Calculated properties

According to r2SCAN, Ir substituting for Ti at the I2 intrinsic stacking fault on (0001) in hexagonal Ti (P6$_3$/mmc) (remark: this method missed its lab check; this method probably overstates the magnetism) has a change in fault energy per 1% of sites, estimated for a dilute random solid solution of -20.1 mJ/m².